Simulation summary

When a free-standing (001) film of 6 cation layers cut from polar orthorhombic (Pca21) Hf0.5Zr0.5O2 (polar axis c, Hf and Zr in alternate planes, 1×2 cell, with 2 × (OH⁻ added on the positive face and H⁺ added on the negative face), doped with 1 Ba for Hf and 1 O vacancy per 53 Å² cell, dopants in the middle layers) is calculated with one-shot HSE06 on r2SCAN+rVV10 orbitals and geometries (remark: not checked against measurements; includes a rearrangement of a face), the E$_{sol}$ per Ba (rocksalt BaO → monoclinic HfO$_{2}$) is 0.286 eV per Ba.